DFT results

At the G0W0 from r2SCAN, with spin-orbit coupling where it matters, averaged at 300 K, over all directions level, Na6LiSc14As7S14 (R-3) (start: r²SCAN, carriers: electrons) shows an average electron effective mass (G0W0) of 0.51 m_e. At the G0W0 from r2SCAN, with spin-orbit coupling where it matters, averaged at 300 K, over all directions level, KBC5 (P-6m2) shows an average electron effective mass (G0W0) of 0.25 m_e. At the G0W0 from r2SCAN, with spin-orbit coupling where it matters, averaged at 300 K, over all directions level, ZnGa2SnAs4 (I-4) (start: r²SCAN, carriers: electrons) shows an average electron effective mass (G0W0) of 0.05 m_e. According to G0W0 from r2SCAN, with spin-orbit coupling where it matters, averaged at 300 K, over all directions, In2SiSe (I-42d) (start: r²SCAN, carriers: electrons) has an average electron effective mass (G0W0) of 0.07 m_e. According to G0W0 from r2SCAN, with spin-orbit coupling where it matters, averaged at 300 K, over all directions, CdI2-type ZrSe2 has an average electron effective mass (G0W0) of 0.57 m_e. According to G0W0 from r2SCAN, with spin-orbit coupling where it matters, averaged at 300 K, over all directions, SrBi2Ta2O9 (I4/mmm) has an average electron effective mass (G0W0) of 1.04 m_e. According to G0W0 from r2SCAN, with spin-orbit coupling where it matters, averaged at 300 K, over all directions, 2H-LiNbSe2 has an average electron effective mass (G0W0) of 0.58 m_e. According to G0W0 from r2SCAN, with spin-orbit coupling where it matters, averaged at 300 K, over all directions, TiSn5O12 (P-42_1m) has an average electron effective mass (G0W0) of 0.30 m_e. At the G0W0 from r2SCAN, with spin-orbit coupling where it matters, averaged at 300 K, over all directions level, CsBC5 (P-6m2) shows an average electron effective mass (G0W0) of 0.51 m_e. At the G0W0 from r2SCAN, with spin-orbit coupling where it matters, averaged at 300 K, over all directions level, K2BiTaO6 (Fm-3m) shows an average electron effective mass (G0W0) of 0.28 m_e. At the G0W0 from r2SCAN, with spin-orbit coupling where it matters, averaged at 300 K, over all directions level, Li2TaNbO6 (R3) shows an average electron effective mass (G0W0) of 1.70 m_e. According to G0W0 from r2SCAN, with spin-orbit coupling where it matters, averaged at 300 K, over all directions, Pd2HfS6 (R-3m) (start: r²SCAN, carriers: electrons) has an average electron effective mass (G0W0) of 0.58 m_e.